DFT results

Calculations on the nitrogen-hydrogen pair (N_P–H_i) in zinc-blende indium phosphide (charge 0, spin 1/2, about C3v symmetry) with PBEsol on HSE06 geometries yield a summed spin population Σρ(H) of 0.18 electrons, a summed spin population Σρ(In) of 0.40 electrons, a summed spin population Σρ(N) of 0.06 electrons and a summed spin population Σρ(P) of 0.37 electrons.